First-principles data

Q: What does r2SCAN meta-GGA give for Mn2Pt3Ni3 (Cm) (remark: not the ground state)?
A: The average distance from the Mn site to its 12 nearest neighbors is 2.630 Å.